[HSE06 ΔSCF on r2SCAN+rVV10 geometries] hydroxylated wurtzite ZnO(10-10) slab with surface densities of 3.0 terminal OH, 3.0 bridging OH and 3.0 H2O per nm², C atom (in C5H7O2; bonded to 3 H and C; one of 2 alike) of reacted acetylacetone (enol) (split into C5H7O2 (on Zn) and H (on O)), at a coverage of 0.75/nm² (remark: not checked against measurements; other products may be lower): core-level C 1s binding-energy shift (relative to C bonded to 3 H and C in gaseous Hacac, a mean over 2 such atoms) = -0.98 eV
[LC-ωPBE-D3(BJ)/SMD//B3LYP-D4] aqueous cleavage of the Si-H bond of SiF3-H by HF2⁻ with NH4⁺, 3 more waters included explicitly, 1 mol dm⁻³ etchant with its components already associated, proceeds associatively (remark: this method missed its lab check; no saddle was found, so a constrained structure stands in for it): Gibbs energy of the first transition state relative to the separated reactants (Si-O forms and H transfer, 25 °C) = 33.1 kJ/mol
[harmonic transition-state theory on r2SCAN+rVV10//rev-vdW-DF2] AlCl* → Al* + Cl* on Al/Rh-terminated RhAl(110) with 7.9 P/nm² preadsorbed, lateral cell area: 1.01 nm² (remark: the same calculation in rev-vdW-DF2 missed its lab check on clean surfaces' barriers; the surface itself rearranges; the layer rearranges into a lower form than its reference; the layer has a lower arrangement that the search missed; the barrier may be too high, as the path starts above the reactants' lowest state; counts from the reactant's rearranged layer; the top may be too high, as its layer is in a higher form than the reactant's; the search may have missed a lower arrangement of the layer): log10 of the forward rate constant in s⁻¹ (200 °C) = -12.0, log10 of the forward rate constant in s⁻¹ (300 °C) = -7.7, log10 of the forward rate constant in s⁻¹ (400 °C) = -4.6
[r2SCAN+rVV10] bare (0001)-oriented Ru, band of the torsion of CH3 bonded to three Ru (one mode per cell) at the reacting site after the step NMe2* → NMe* + CH3* (earlier: NMe2 is adsorbed alone), A_cell = 1.0 nm² (remark: such values missed their lab check in r2SCAN+rVV10; the product may have lower forms): harmonic wavenumber = 489 cm-1, harmonic wavenumber with D in place of H = 348 cm-1
[DFT (r2SCAN)] rhombohedral barium titanate, zirconium replacing barium (remark: the spin is unsure): unpaired electrons (charge +2) = 0.0, unpaired electrons (charge +1) = 1
[r2SCAN+rVV10] ZrO2(-111) (monoclinic, fluorinated surface, 18.0 F/nm²), ligand transfer F* + TiCl4 → Cl* + TiFCl3, which hands Cl to a top Zr atom (originally bonded to 5 F and 3 O; already with 1 Cl in place of as many F), A = 1.33 nm² per surface cell (remark: not checked against measurements; the ligand ends on another atom; the starting surface has a lower form; the surface is metastable, as it has a lower form): reaction energy (from the most strongly bound state found to the separated products) = 1.19 eV
[PBEsol on HSE06 geometries] gallium nitride (GaN), zinc replacing gallium adjacent to zinc replacing gallium, charge 0, spin 1, about Cs symmetry, nucleus: N with 3 Ga at 1.92 to 1.94 Å and 1 Zn at 2.02 Å, 3.21 Å from the atom with the most spin, mean of 2 alike (remark: probably depends on the cell's size): isotropic ¹⁴N hyperfine coupling a = 3.23 MHz, axial ¹⁴N hyperfine coupling b (A∥ = a + 2b) = 2.42 MHz, net spin on the atom (in its Voronoi cell) = 0.127 electrons
[PBEsol on HSE06 geometries] monoclinic hafnium oxide in P21/c, tin replacing hafnium adjacent to copper at an interstitial site, charge 0, spin 1/2, about C1 symmetry, nucleus: Cu with 3 O at 1.97 to 2.03 Å, 1 Sn at 2.45 Å and 2 Hf at 2.75 Å, part of the defect, 2.45 Å from the atom with the most spin (remark: transition-metal guests' couplings missed their lab check; this charge is never the stable one; the orbital term is left out, and may be large): axial ⁶³Cu hyperfine coupling b (A∥ = a + 2b) = 30.4 MHz
[rev-vdW-DF2] SiH3SiH2 adsorbed on the Ni/Si-terminated (111) surface of NiSi precovered with 1.9 Me-amd per nm², 1.54 nm² cell, Me-amd: N,N'-dimethylacetamidinate (remark: this method missed its lab check on clean surfaces; the layer rearranges into a higher form than its reference, and a lower one may exist; the search may have missed a lower arrangement of the layer): formation energy (against SiH4(g) and H2(g)) = -0.93 eV
[r2SCAN+rVV10//rev-vdW-DF2] the reaction Ti(cyclo[CCHCHCHCH])Cl3* → TiCl3* + cyclo[CCHCHCHCH]* on Si/Ti-terminated C54-TiSi2(131) (axes a < b < c) (remark: this method puts whole depositions too far uphill; an adsorbate's ring lies on the surface, and has nearly left its metal; close to its periodic image, so may depend on the cell's size): reaction energy (each species adsorbed separately) = -1.44 eV
[r2SCAN-D4//ωB97X-D3(BJ)] the gas-phase protolysis Al(CH3CH(CH3)O)(CH3)I + HI → Al(CH3CH(CH3)O)I2 + CH4: reaction enthalpy at 298 K = -134.2 kJ/mol
[r2SCAN+rVV10 on rescaled rev-vdW-DF2 geometries] Al-terminated NiAl(100) surface with one Al atom at 2.9 Å depth replaced by Ru (remark: the same calculation in rev-vdW-DF2 missed its lab check on pure metals; the clean slab may be magnetic): substitution energy (Ru taken from solid Ru, Al returned to solid Al) = 1.61 eV
[r2SCAN+rVV10] HfO2 (orthorhombic, Pca21, polar) with 3.12% of the anions replaced by N and 3.12% by H, zero stress, Hf32O60N2H2 supercell, homogeneous switching with the polar and spacer layers exchanging roles (remark: another path to the same state is lower): volume per cation site (at the transition state) = 35.16 Å³, calculated band gap (at the transition state) = 4.39 eV
[rev-vdW-DF2] the reaction H2O* → OH* + H* on Mo(110) precovered with 1.7 PhEt per nm², 1.75 nm² cell, PhEt: ethylbenzene (remark: not checked against measurements; the search may have missed a lower arrangement of the layer): reaction energy (each species adsorbed separately) = -1.38 eV
[LC-ωPBE-D3(BJ)/SMD//B3LYP-D4] Si–N bond cleavage in the silicon nitride cluster model Si(NH2)(OH)2-NH2 by HF with H3PO4 in aqueous solution, 3 more waters included explicitly, 1 mol dm⁻³ etchant with its components already associated, proceeds associatively (remark: this method missed its lab check): Gibbs energy of the third intermediate relative to the separated reactants (adduct, 25 °C) = -85.1 kJ/mol, Gibbs energy of the fourth transition state relative to the separated reactants (Si-N breaks, 25 °C) = -33.0 kJ/mol, Gibbs energy of the product complex relative to the separated reactants (25 °C) = -115.6 kJ/mol
[DFT (r2SCAN)] O-vacancy defect near the Al-doped HfO2/SiO2/Si(001) interfaces, 0.8 Å into the amorphous SiO2 from interface 2, the first interface of SiO2 with HfO2, total charge +1, reaction: among the atoms of Si-H-Si, a step that breaks Si-H, O-Si and Hf-O and forms Si-Si, O-Hf, O-Hf, O-H, O-Hf and O-Al (remark: one path at one site in one model; a more direct path may be much lower; the start differs between HSE06 and r2SCAN; not checked against measurements): forward barrier = 1.89 eV
[DFT (r2SCAN)] MgZnO2 (Pmc21) with In on 6.25% of the Mg sites (1.3×10²¹ cm⁻³), ordered alloy, periodic array of neutral dopants, at the undoped r2SCAN lattice, no spin-orbit coupling (remark: not checked against measurements; the Fermi level is uncertain): Fermi level above the conduction band edge = 0.976 eV
[r2SCAN molecular dynamics] initially bare Si(100), with buckled dimers (p(2×2)), then modified (added Br: 3.4 per nm²), recoil ejection of SiBr from the surface, kick along the outward normal to the group SiBr as a whole, which has 3 Si-Si bonds to the surface and whose Si lies 2.08 Å below the highest atom, 1.18 nm² cell at 0 K, one trajectory after a recoil of 17.28 eV: kinetic energy of the SiBr along the normal (at 9.41 fs) = 16.33 eV, kinetic energy of the SiBr along the normal (at 19.28 fs) = 14.23 eV, kinetic energy of the SiBr along the normal (at 29.45 fs) = 12.11 eV, kinetic energy of the SiBr along the normal (at 40.01 fs) = 10.95 eV, kinetic energy of the SiBr along the normal (at 52.92 fs) = 9.91 eV, kinetic energy of the SiBr along the normal (at 64.63 fs) = 9.10 eV
[ωB97X-D3(BJ) (ωB97X-V for some structures)] the gas-phase ligand exchange WHF5 + BH3 → WH2F4 + BH2F: transition-state entropy at 298 K and 1 bar (relative to the separated reactants, singlet path, step 2 of 2) = -156.3 J/(mol K), zero-point contribution to the transition-state enthalpy (relative to the separated reactants, singlet path, step 2 of 2) = 13.5 kJ/mol
[rev-vdW-DF2] ML ZrS2/ML Ga2Se3 vdW heterostructure (Ga2Se3 in the polar α-In2Se3 phase), (1×1)/(1×1) heterostructure, polar layer lattice-matched by strain, upon switching its polarization from away from to toward ZrS2 (remark: not checked against measurements; rough, as the gap is nearly or fully closed; sensitive to the choice of valence shells): change in energy = -1.06 meV/Å²
[r2SCAN+rVV10] low-cristobalite SiO2(101) (single-silanol coverage: 4.9 nm⁻²), band of the bend of CH bonded to two C and Hf (the 6th highest in wavenumber of 7 such; one mode per cell) at the reacting site after the step O-H* + Hf(MeCp)2Me(OMe) → O-Hf(MeCp)Me(OMe)* + MeCpH, A_cell = 1.6 nm² (remark: not checked against measurements; the product may have lower forms): infrared intensity (per cell, field normal to the surface) = 18 km/mol
[RPBE on r2SCAN geometries] hexagonal hafnium (Hf) in P63/mmc, vacancy-mediated migration of bismuth, substitutional on the Hf site, paired with V_Hf (remark: not checked against measurements): migration barrier (within the (001) plane) = 0.83 eV, upper bound on the migration barrier (in all three dimensions) = 1.06 eV, top of the highest hop in which the guest moves (above the lowest guest-vacancy pair) = 0.78 eV, solute-vacancy binding energy (positive if they attract) = 0.34 eV
[LAK on r2SCAN geometries] amorphous ternary oxide containing gallium and zinc in a mole ratio of 5 to 1, Zn atom (bonded to 5 O; 3.23 Å from the defect) at interstitial H (charge +1; as a hydroxyl; nearest metals Ga at 2.4 Å, Zn at 2.6 Å, Ga at 2.6 Å, Zn at 3.1 Å and Ga at 3.1 Å) (remark: such values missed their lab check; a learned potential made the glass; includes a lasting rearrangement of the glass): quadrupole coupling C_Q of ⁶⁷Zn = -16.4 MHz
[DFT-PBEsol] migration of Co along a Σ3 [1-10](111) symmetric tilt grain boundary in fcc-Cu (remark: the same calculation in r2SCAN missed its lab check): migration barrier of the pair of substitutional Co and a vacancy on Cu sites (along [1-10]) = 1.08 eV, migration barrier of the pair of substitutional Co and a vacancy on Cu sites (along [11-2]) = 1.08 eV